Simulation summary

ωB97M-V//r2SCAN+rVV10 gives the reaction Hf(acac)3* + F* + Hacac(g) → Hf(acac)4* + HF(g) at a top Hf atom (originally bonded to already come out onto the surface, 6.3 Å from its site, and has 6 F) on fluorinated m-HfO₂(1̄11), F areal density 18.3 × 10¹⁴ cm⁻² (rebuilt surface, 1.31 nm² simulation cell) (remark: not checked against measurements; a state may be metastable; crowded by its periodic images; the surface has many rebuilt forms, and lower ones may exist; the surface is metastable, as it has a lower form) a reaction energy of the ligand's uptake of 0.48 eV.
RPBE//r2SCAN+rVV10 predicts that the reaction Ga* + F* + Hhfac(g) → Ga(hfac)* + HF(g) at a top Ga atom (originally bonded to 6 F) on hexacoordinate site on the (011̄2) face of GaF₃ (simulation cell with a 2.01 nm² cross-section parallel to the surface) (remark: not checked against measurements) has a reaction energy of the ligand's uptake of 0.71 eV.
ωB97M-V//r2SCAN+rVV10 predicts that the reaction Hf(C2H5)3* + F* + Zn(C2H5)2(g) → Hf(C2H5)4* + ZnF(C2H5)(g) at a top Hf atom (originally bonded to 6 F) on (100) surface of HfF₄ (simulation cell with a 1.52 nm² cross-section parallel to the surface) (remark: not checked against measurements) has a reaction energy of the ligand's uptake of 3.21 eV.
RPBE//r2SCAN+rVV10 gives the reaction Hf(CH3)2* + F* + CH4(g) → Hf(CH3)3* + HF(g) at a top Hf atom (originally bonded to 6 F) on HfF₄ in amorphous form (simulation cell with a 1.39 nm² cross-section parallel to the surface) (remark: not checked against measurements; one site of one small amorphous model) a reaction energy of the ligand's uptake of 3.06 eV.